{"compound": "hydroxylated α-Al₂O₃ (0001) facet with bridge-bonded OH at a surface concentration of 15.3/nm²", "system": "Ta atom (bonded to 5 O, and to O of the surface) of intact adsorbed Ta(OEt)5, θ = 0.73 nm⁻²", "method": "PBEsol ΔSCF on r2SCAN+rVV10 geometries", "remark": "not checked against measurements; less sure for a transition metal in a compound", "core-level Ta 4f7/2 binding-energy shift (relative to Ta bonded to 5 O in gaseous Ta(OEt)5) [eV]": -0.62}
{"compound": "distorted, bare (100) slab of cubic TaN", "system": "surface Ta atom (bonded to 5 N, and to Cl of the adsorbate; 0.7 Å below the adsorbate-free surface's top heavy atom) beside reacted MoOCl4 (split into Cl4Mo (on N and Ta) and O (on Ta)), θ = 0.65 nm⁻²", "method": "r2SCAN ΔSCF on r2SCAN+rVV10 geometries", "remark": "its lab check passed, but had no case like this; the thin slab distorts; the surface is metastable, as it has a lower form; the slab is probably too thin, so it may be 0.4 eV off; other products may be lower", "tantalum 4f7/2 core-electron binding energy shift (ΔCEBE) from the same level in the substrate [eV]": 0.00, "Ta 4f7/2 CLS in the initial-state approximation, relative to the substrate peak [eV]": -0.13, "final-state contribution to the Ta 4f7/2 core-level shift relative to the substrate peak [eV]": 0.13}
{"compound": "a-Ta₂O₅ with OH coverage of 4.7 nm⁻²", "system": "surface Ta atom (bonded to 5 O, and to S of the adsorbate; 3.8 Å below the adsorbate-free surface's top heavy atom) beside intact adsorbed EtSH, θ = 0.79 nm⁻²", "method": "PBEsol ΔSCF on r2SCAN+rVV10 geometries", "remark": "its lab check passed, but had no case like this; one small patch, and a learned potential made the glass; the surface is metastable, as it has a lower form; less sure for a transition metal in a compound", "tantalum 4f7/2 core-electron binding energy shift (ΔCEBE) from the same level in the substrate [eV]": -0.32}
{"compound": "a-InGaZnO₄ with OH coverage of 6.9 nm⁻²", "system": "Ta atom (in C6H18N3Ta; bonded to 3 N, and to 2 O of the surface) of the adsorbed product of the step O-H* + O-Ta(NMe2)4* → (O)2Ta(NMe2)3* + HNMe2 (earlier: Ta(NMe2)5 binds at O-H and loses NMe2 as HNMe2), θ = 0.86 nm⁻²", "method": "r2SCAN ΔSCF on r2SCAN+rVV10 geometries", "remark": "not checked against measurements; one small patch, and a learned potential made the glass; the surface is metastable, as it has a lower form; the product may have lower forms; less sure for a transition metal in a compound", "ΔBE of Ta 4f7/2 vs. 5-fold N-coordinated Ta in gas-phase Ta(N(CH3)2)5 [eV]": 0.95, "initial-state part of the Ta 4f7/2 shift (relative to Ta bonded to 5 N in gaseous Ta(NMe2)5) [eV]": 1.65, "final-state (screening) part of the Ta 4f7/2 shift (relative to Ta bonded to 5 N in gaseous Ta(NMe2)5) [eV]": -0.70}
{"compound": "α-cristobalite SiO₂(101) with 4.9 Q³ silanols/nm²", "system": "Ta atom (in C8H24N4O3Ta; bonded to 4 N and O, and to O of the surface) of the adsorbed product of the step O-Ta(NMe2)4* + O3 → O-Ta(NMe2)3(NMeCH2-OOOH)* (earlier: Ta(NMe2)5 binds at O-H and loses NMe2 as HNMe2), θ = 0.61 nm⁻²", "method": "PBEsol ΔSCF on r2SCAN+rVV10 geometries", "remark": "not checked against measurements; the product may have lower forms; less sure for a transition metal in a compound", "ΔBE of Ta 4f7/2 vs. 5-fold N-coordinated Ta in gas-phase Ta(N(CH3)2)5 [eV]": 1.19}
{"compound": "β-Si₃N₄ (0001) surface without adsorbates", "system": "Ta atom (bonded to 4 N and H, and to N of the surface) of intact adsorbed Ta(NtBu)(NEt2)3, θ = 0.67 nm⁻²", "method": "PBEsol ΔSCF on r2SCAN+rVV10 geometries", "remark": "not checked against measurements; the surface is metastable, as it has a lower form; less sure for a transition metal in a compound", "core-level Ta 4f7/2 binding-energy shift (relative to Ta bonded to 4 N in gaseous Ta(NtBu)(NEt2)3) [eV]": 1.75}
{"compound": "amorphous HfO2 with 6.7 OH per nm²", "system": "Ta atom (in Cl4Ta; bonded to 4 Cl, and to 2 O of the surface) of the adsorbed product of the step O-H* + TaCl5 → O-TaCl4* + HCl, coverage 0.84 per nm²", "method": "HSE06 ΔSCF on r2SCAN+rVV10 geometries", "remark": "not checked against measurements; one small patch, and a learned potential made the glass; the product may have lower forms; less sure for a transition metal in a compound", "shift in Ta 4f7/2 core ionisation energy relative to tantalum attached to 5 Cl in TaCl₅ gas [eV]": -2.60}
{"compound": "fully H-covered Si(111) (one terminal H per top Si)", "system": "Ta atom (bonded to 5 F and H) of intact adsorbed TaF5, θ = 0.87 nm⁻²", "method": "PBEsol ΔSCF on r2SCAN+rVV10 geometries", "remark": "not checked against measurements; less sure, as electrons probably drifted into a level that the hole pulls down; less sure for a transition metal in a compound", "shift in Ta 4f7/2 core ionisation energy relative to tantalum attached to 5 F in TaF₅ gas [eV]": -2.69}
{"compound": "adsorbate-free Ir(111)", "system": "Ta atom (in C8H24N4Ta; bonded to 4 N, and to 2 Ir of the surface) of the adsorbed product of the step Ta(NMe2)5 → Ta(NMe2)4* + NMe2*, θ = 0.98 nm⁻²", "method": "RPBE ΔSCF on r2SCAN+rVV10 geometries", "remark": "not checked against measurements; the product may have lower forms; less sure for a transition metal in a compound", "core-level Ta 4f7/2 binding-energy shift (relative to Ta bonded to 5 N in gaseous Ta(NMe2)5, after adding the adsorbate-free surface's work function) [eV]": 0.28}